Simulation summary

formula  system  functional  mean length of the Bi atom's bonds to the host (as an adatom) [Å]  mean length of the Bi atom's bonds to the host (in the top layer) [Å]
adsorbate-free Si(001)-(2×1)  reaction Bi (adatom) + Si (top layer) → Bi (top layer) + Si (adatom) (incorporation of an adatom), 2.36 nm² supercell  r2SCAN+rVV10  2.67  2.70